| Formula | Case | Method | Remark | Computed lowest direct bandgap [eV] |
|---|---|---|---|---|
| GeSc₂Se₂Te₂ | 2D sheet | HSE06 hybrid DFT | - | 1.143 |
| copper(I) iodide | 2D sheet, bilayer, parallel stacking, I over I | r²SCAN+D3(BJ) | - | 2.319 |
| indium monoselenide | 2D sheet, bilayer, one layer rotated by 180°, Se directly above In | HSE06 hybrid DFT | - | 1.904 |
| InGaSeTe | 2D sheet, bilayer, 0° twist, Se at the hollow site | DFT-LDA | doubtful: the gap is so narrow that the bands may be crossed or inverted | 0.061 |
| gallium(II) sulfide | 2D sheet, bilayer, parallel stacking, S over S | PBE+D3(BJ) | - | 2.401 |
| bismuth sulfide | 2D sheet, bilayer, parallel stacking, S above subsurface S | HSE06+D3(BJ) | - | 1.299 |
| molybdenum disulfide | 2D sheet, bilayer, parallel stacking, S over S | HSE03 | - | 2.198 |
| Bi₂Se₂Te | 2D sheet, parallel-stacked bilayer, Se on top of Te | PBE+D3(BJ) | - | 0.727 |
| InS | sheet, two layers, turned 180°, S over S | MS2 | - | 1.916 |
| Ga2SeS | sheet, two layers, parallel, S over Se | PBEsol+D3 | - | 2.076 |
| germanium selenide | 2D sheet, bilayer, parallel stacking, Ge over Ge | HSE06@PBE | - | 2.365 |
| indium gallium telluride (InGaTe₂) | 2D sheet | r²SCAN+D4 | - | 1.785 |
| InGaSe2 | sheet, two layers, parallel, Se over Se | HSE06 hybrid DFT | - | 2.071 |
| cadmium chloride | 2D sheet, bilayer, one layer rotated by 180°, Cl directly above Cl | DFT-LDA | - | 3.511 |
| Ge₂SbBiSe₅ | 2D sheet | rev-vdW-DF2 | - | 0.794 |
| bismuth telluride | 2D sheet, bilayer, parallel stacking, Te above subsurface Te | RPBE+D3 | - | 0.567 |